First-principles data

At the rev-vdW-DF2 level, Mo3VS2Se6 (Pm) (-1.2% biaxial strain in the (001) plane) shows a near-Fermi-level density of states (DOS, window half-width ≈ 0.4 eV) of 0.317 states/eV per atom, a strain-induced change in total energy of 3.780 meV per atom and an average in-plane stress (tensile positive) of -2.676 GPa.